First-principles data

Task: estimate the r2SCAN+rVV10 result for the reaction MeOH → OMe* + H* (dissociative adsorption) on rutile TiO2(110), clean surface (cell cross-section 1.15 nm² parallel to the surface) (remark: this method missed its lab check on barriers; sensitive to the slab's thickness).
Answer: activation energy with respect to the adsorbed reactant 0.18 eV, ΔETS with reactants at infinite separation as reference -1.20 eV and ΔE‡_rev 0.35 eV